HSE06 predicts that N substituting for Se (site 4 of 7) in TiSn3SSe7 [P3m1] (1 in 28) has a calculated largest spacing between adjacent energy levels near the Fermi level of 0.639 eV, a calculated energy of the lowest unoccupied state relative to the highest occupied state of 0.639 eV, a total spin moment per cell of 1 μ_B and a largest on-site spin moment of 0.781 μ_B. B1WC predicts that Cs2Li3At5 [C2/m] has a calculated largest spacing between adjacent energy levels near the Fermi level of 3.762 eV and a calculated energy of the lowest unoccupied state relative to the highest occupied state of 3.762 eV.